monoclinic Rb2CdZn2GeTe6(11-1) (No. 15) by r2SCAN (remark: may be polar) → surface energy 0.28 J m⁻²
BiRh2AsTe2 (P21), (10-1) surface by r2SCAN+rVV10 → surface energy 1.11 J m⁻²
tetragonal Pd5Zn2In2(211) (No. 123) by r2SCAN → surface energy 1.25 J m⁻²
trigonal YCuZnAsP(01-12) (No. 156) by r2SCAN → surface energy 0.72 J m⁻²
tetragonal Lu6RhN4(110) (No. 139) by r2SCAN → surface energy 1.25 J m⁻²
cubic Bi3Ti3O11(111) (No. 201) by PBEsol → surface energy 0.81 J m⁻²
rhombohedral Sc2(CN2)3(11-20) (No. 167) by r2SCAN → surface energy 0.67 J m⁻²
monoclinic K4MgS3(132) (No. 12) by r2SCAN → surface energy 0.28 J m⁻²
monoclinic B2O3(010) (No. 9) by r2SCAN → surface energy 0.82 J m⁻² [measured: B2O3 (phase not stated): mean surface energy = 0.096 J/m² (solid)]
hexagonal TaWAs2(20-21) (No. 187) by r2SCAN+rVV10 → surface energy 1.81 J m⁻²
hexagonal Mg2WMoN4(0001) (No. 187) by r2SCAN (remark: may be polar) → surface energy 3.68 J m⁻²
hexagonal Co3Sn2Ge(10-11) (No. 191) by r2SCAN → surface energy 1.06 J m⁻²
monoclinic OsSi2S2(111) (No. 14) by r2SCAN → surface energy 1.19 J m⁻²
monoclinic Cs3Bi2V3O12(110) (No. 9) by r2SCAN → surface energy 0.32 J m⁻²
triclinic LiAlGe6(011) (No. 2) by r2SCAN+rVV10 → surface energy 1.06 J m⁻²
CsLiGa2Se2Cl4 (P1), (310) surface by r2SCAN (remark: perhaps lowered by a distortion) → surface energy 0.17 J m⁻²